First-principles data

At the ωB97M-V//ωB97X-D3(BJ) level, the dissociative attachment process e + ReCl₃ → Cl⁻ + ReCl₂ in the gas phase (remark: not checked against measurements) shows a 0 K thermochemical threshold energy of -0.26 eV.

At the B2GP-PLYP-D3(BJ)//ωB97X-D3(BJ) level, the gas-phase ion-pair formation e⁻ + InH2(NMe3) → InH2⁻ + NMe3⁺ + e⁻ (remark: not checked against measurements) shows a 0 K thermochemical threshold energy of 7.21 eV.

According to CCSD(T)//ωB97X-D3(BJ), the gas-phase dissociative ionization e⁻ + PbOCl → PbCl + O⁺ + 2 e⁻ (remark: not checked against measurements) has a 0 K thermochemical threshold energy of 16.12 eV.

At the ωB97M-V//ωB97X-D3(BJ) level, the gas-phase dissociative ionization e⁻ + GeH2(PMe3) → GeH(PMe3)⁺ + H + 2 e⁻ (remark: not checked against measurements) shows a 0 K thermochemical threshold energy of 9.01 eV.